amorphous InGaZnO4 of low density (5.24 g/cm³), Ga atom (bonded to 4 O; 3.63 Å from the defect) at interstitial H (charge -1; as H on metal; nearest metals Ga at 1.6 Å, Zn at 3.1 Å, Zn at 3.2 Å, Ga at 3.2 Å and Zn at 3.3 Å) by LAK on r2SCAN geometries (remark: such values missed their lab check; a learned potential made the glass; usually not the lowest form at this charge) → quadrupole coupling C_Q of ⁷¹Ga 18.0 MHz